{"compound": "NiIr2", "space_group": "C2/m, No. 12", "method": "DFT (r2SCAN)", "density [g/cm^3]": 18.50, "mean nearest-neighbour distance [angstrom]": 2.631, "unit-cell parameter a [angstrom]": 8.369, "unit cell dimension b [angstrom]": 3.762, "lattice constant c [angstrom]": 5.317, "angle between the a and c axes of the conventional cell [°]": 108.1}
{"compound": "CoAu4Zr5", "space_group": "P4/mmm, No. 123", "system": "lattice parameters set to Zr5Rh4Co values", "method": "vdW-DF", "average DOS within approximately ±0.2 eV of the Fermi level [states/eV per atom]": 1.023}
{"compound": "Pt3Fe5", "space_group": "I-4m2, No. 119", "method": "MACE-MPA-0 (machine-learned potential)", "ΔEf [eV per atom]": -0.15}
{"compound": "tungsten trioxide", "space_group": "P-421m, No. 113", "system": "applied [110]–[001] shear of +4.5%", "method": "CHGNet 0.3.0 (machine-learned potential)", "ΔE vs. the undeformed cell [meV/atom]": 4.292, "shear stress [GPa]": 2.084}